DFT results

Zn2CuRu in #166 by HSEsol -> calculated band gap 0.0 eV
Zn3Cu3Au2 in #47, neutral antisite Zn on the Au sublattice (ZnAu), 32-atom cell by HSE -> density of states within about 0.4 eV of the Fermi level 0.219 states/eV per atom
MoAl2Sr3O9 in #164 by r²SCAN -> formation energy -3.1 eV/atom
Au2MnMg (110) in #123, 6.8 Å film by r²SCAN -> surface energy 1.0 J/m2
Cu3AlPt2TaTi in #25 by r²SCAN -> volume 14 Å³/atom
ordered In0.375Ga0.125Al0.5N in #156, neutral Li at an interstitial site (Li(i)), 48-atom cell, from the pure elements by HSE (remark: doubtful: it includes the strain energy of another functional's geometry) -> formation energy 1.9 eV
Y3ZrAs4 in Cmmm, Ge substituting for As (next to 4 Y and 2 Zr), 1 in 16 by r2SCAN-L -> density of states within about 0.4 eV of the Fermi level 0.233 states/eV per atom
PdNbSi in #62, substitutional Co impurity at the Pd site (CoPd), 1 in 8 by PET-OMat-S (machine-learned potential) -> substitution energy 0.2 eV